Compound, Space group, Case, Functional, Remark, Formation energy [eV/atom]
VSeO₄, "P2₁/c, no. 14", -, PBE+U, -, -1.83
cubic cesium tin iodide, -, -, GGA-PBEsol, -, -1.12
SrNbBiS₆, "P312, no. 149", -, RPBE, doubtful: it includes the strain energy of another functional's geometry, -0.56
BaPbHf2O6, Amm2, -, GGA-PBE, doubtful, -2.90
AgTe, "Fm-3m, no. 225", -, GGA-PBE, -, -0.01
SrCaF4, R-3m, -, PBE+D3(BJ), -, -4.12
Pb₂SiC, "Cm, no. 8", -, r²SCAN, -, 0.47
Zr₂SiGeO₈, "Pmmm, no. 47", -, MACE-MPA-0 (machine-learned potential), -, -2.69
CdSnO₂, "P4mm, no. 99", -, rev-vdW-DF2, -, -1.12
Co2Ag, P-3m1, -, GGA-PBE, -, 0.28
Tb₂Y₄Ni₂Ga, "Immm, no. 71", -, GGA-PBE, -, -0.36
ScBa₂BiO₆, "P4/mmm, no. 123", -, SevenNet-0 (machine-learned potential), -, -2.42
Ir₄Ni₂Ge₃, "Amm2, no. 38", -, PET-OMat-S (machine-learned potential), -, -0.08
Ca₂SbPO₆, "Fm-3m, no. 225", -, GGA-PBE, -, -2.00
CdZn₃S₄, "Amm2, no. 38", -, GGA-PBE, -, -0.76
Ge₂V₂Te₅, "P-3m1, no. 164", "P-3m1 configuration, 43% heteroatomic pairs", PET-OMat-S (machine-learned potential), doubtful: it includes the strain energy of another functional's geometry, -0.13
Ba2C, R-3m, -, PET-OMAD-S (machine-learned potential), doubtful: it includes the strain energy of another functional's geometry, 0.55
CaGa₂H₂, "P-3m1, no. 164", -, WC, doubtful: it includes the strain energy of another functional's geometry, -0.37
Ba₃Zr₂HfO₉, "P4/mmm, no. 123", -, GGA-PBEsol, -, -3.46
Ti₃Rh₃Co₂, "Pbam, no. 55", -, GGA-PBE, -, -0.58
Cs₂AuInI₆, "P4/mmm, no. 123", -, PET-OMat-S (machine-learned potential), -, -0.93
Tl₂BiSbTe₄, "C2/m, no. 12", -, DFT-LDA, doubtful: it includes the strain energy of another functional's geometry, -0.22
Li3Pt, Fm-3m, -, PET-MAD-S 1.6 (machine-learned potential), -, -0.43
Au₂AgIn, "Pmm2, no. 25", -, GGA-PBEsol, -, -0.13
CdMgF₄, "Cmmm, no. 65", -, GGA-PBEsol, -, -2.83
BaBiS₂F, "P4/nmm, no. 129", -, DFT-LDA, doubtful: it includes the strain energy of another functional's geometry, -1.93
K₂TaNbO₆, "P4/mmm, no. 123", -, SevenNet-0 (machine-learned potential), -, -2.59
La5ScO9, R3, -, MACE-MPA-0 (machine-learned potential), -, -3.58
Fe₂Co₂Ni, "R3m, no. 160", -, MACE-MPA-0 (machine-learned potential), -, 0.06
PbZnSSe, "Pmm2, no. 25", -, rSCAN, doubtful: it includes the strain energy of another functional's geometry, -0.55
PbSi₂CGe₂, "P3m1, no. 156", -, PET-OMAD-S (machine-learned potential), -, 0.32
Ge₃Si₇, "Cm, no. 8", -, optB86b-vdW, doubtful: it includes the strain energy of another functional's geometry, 0.02